v2-sregTM predicts that a neutral Au vacancy (V_Au) (next to 1 In and 8 Mg) in Mg3Au2In in Pmc21, no. 26 (24-atom cell) (remark: doubtful) has a density of states within about 0.4 eV of the Fermi level of 0.314 states/eV per atom.